{"compound": "supported Rh_2 cluster on (2×1) Si(100) with a non-alternating OH/H termination (one of each per dimer, OH on one side of the row only)", "system": "lowest-energy structure found, surface reactions included", "method": "rev-vdW-DF2", "remark": "the same calculation in r2SCAN+rVV10 missed its lab check; may include a change of the surface itself; an atom lies within the surface; it reacts with the surface, and a lower structure may well be missing", "binding energy per atom against isolated adatoms (positive if bound) [eV]": 0.19}
{"compound": "cluster of 4 Zn atoms on a WSe2 monolayer", "system": "lowest-energy structure found, unreacted with the surface", "method": "r²SCAN+rVV10", "remark": "this method missed its lab check", "binding energy per atom against isolated adatoms (positive if bound) [eV]": 0.32, "energy to detach one atom as an isolated adatom [eV]": 0.51, "energy per atom relative to the bulk metal [eV]": 1.19, "binding energy per atom against free atoms (positive if bound) [eV]": 0.50, "energy to split into adsorbed clusters of 2 and 2 atoms [eV]": 0.87}
{"compound": "Ru(0001)-supported Zn4 cluster", "system": "lowest-energy structure found, unreacted with the surface", "method": "r²SCAN+rVV10", "remark": "this method missed its lab check; a larger cell may hold a lower, longer shape; the program warned about an electronic state", "binding energy per atom against isolated adatoms (positive if bound) [eV]": 0.07, "energy to detach one atom as an isolated adatom [eV]": 0.10}
{"compound": "a 4-atom Al cluster on TiN(111), with a full layer of NH in the places of the next N", "system": "lowest form found, unreacted with the surface", "method": "RPBE", "remark": "the same calculation in r2SCAN+rVV10 missed its lab check; an idealized termination", "binding energy per atom against isolated adatoms (positive if bound) [eV]": -0.11, "energy to detach one atom as an isolated adatom [eV]": 0.13, "energy per atom relative to the bulk metal [eV]": 0.44, "binding energy per atom against free atoms (positive if bound) [eV]": 2.72, "energy to split into adsorbed clusters of 2 and 2 atoms [eV]": 0.05}
{"compound": "cluster of 4 molybdenum atoms on the (101) face of α-cristobalite SiO2 bearing 4.9 silicon-hydrogen bonds per square nanometer", "system": "lowest-energy structure found, unreacted with the surface", "method": "HSE06+D3(BJ)//r²SCAN+rVV10", "remark": "the same calculation in r2SCAN+rVV10 missed its lab check; rests on an intact structure that is metastable against reacting with the surface; the heaped form may be barely stable, or a saddle", "binding energy per atom against isolated adatoms (positive if bound) [eV]": 1.86, "binding energy per atom against free atoms (positive if bound) [eV]": 2.24, "energy to split into adsorbed clusters of 2 and 2 atoms [eV]": 2.91}